Computed values

Q: What does r²SCAN molecular dynamics give for one impact of a neutral 5 eV Cl atom on Si(100)-(2×1), with one Br on each dimer atom (incident along the normal, on a line that passes 0.93 Å from Br 2.1 Å above the top and 0.70 Å from Si at the top, slab at 0 K, depths below the host's highest atom, negative above it) (remark: one trajectory, not a mean)?
A: The potential energy change ΔV at 75.3 fs along the trajectory is 0.28 eV, the potential energy change ΔV at 93.8 fs along the trajectory is 0.53 eV, the potential energy change ΔV at 133.1 fs along the trajectory is 1.42 eV, the potential energy change ΔV at 174.6 fs along the trajectory is 1.93 eV, the potential energy change ΔV at 195.1 fs along the trajectory is 2.33 eV and the potential energy change ΔV at 237 fs along the trajectory is 2.37 eV.